theta-alumina, V_{Al}-H_{i} complex, charge -1, spin 1/2, on the Al site with 4 O at a mean 1.77 Å, about Cs symmetry, nucleus: Al with 6 O at 1.85 to 2.04 Å, 1.89 Å from the atom with the most spin, mean of 2 alike by HSE06 (remark: the isotropic part lacks core polarization) -> principal ²⁷Al hyperfine coupling of smallest magnitude -22.1 MHz, intermediate-magnitude principal value of the ²⁷Al hyperfine tensor -25.6 MHz, principal ²⁷Al hyperfine coupling of largest magnitude -25.8 MHz
AlN (aluminum nitride), Co_{Al}, charge -2, spin 1, about C1 symmetry, nucleus: Al with 4 N at 1.81 to 1.92 Å, 3.02 Å from the atom with the most spin by HSE06 (remark: the isotropic part lacks core polarization) -> principal ²⁷Al hyperfine coupling of smallest magnitude 3.05 MHz, intermediate-magnitude principal value of the ²⁷Al hyperfine tensor 3.56 MHz, principal ²⁷Al hyperfine coupling of largest magnitude 5.42 MHz